Al3 In3 S8 Si1 (space group P222) | r²SCAN+rVV10 | formation energy ΔEcp relative to the most competing phases: 24 meV per atom
Gd1 Ge14 Na1 O48 Ti16 (space group R3) | r²SCAN+U+rVV10 (remark: the magnetic order is undecided) | highest magnetic moment on any atom: 6.86 μ_B | magnetic polarization J: 0.08 T | min(E_non-FM) − EFM: 0.0 meV per magnetic atom
I1 Mo3 Te3 (space group R-3), (11-23) facet | r2SCAN | E_surf: 0.27 J/m2
H6 S4 Zr5 (space group I4/mmm) | r2SCAN | density: 5.35 g/cm3 | formation energy ΔEcp relative to the most competing phases: 121 meV per atom | cohesive energy: 4.67 eV atom⁻¹ | D(EF): 0.46 per eV per atom
Ce8 Hf1 O20 Pt2 (space group C2), (510) facet, on: cation | r²SCAN+U | adsorption energy of NH3 at a cation site: -2.31 eV
Bi8 Mn16 Ni3 Zn1 (space group P422) | r2SCAN | density: 8.46 g/cm3 | formation energy ΔEcp relative to the most competing phases: 27 meV per atom | cohesive energy: 3.12 eV atom⁻¹ | D(EF): 0.21 per eV per atom
Hf7 N10 Sc1 (space group Pm) | r2SCAN | formation energy from the elements: -1.93 eV atom⁻¹
rutile niobium dioxide, (100) facet | r2SCAN | E_surf: 1.18 J/m2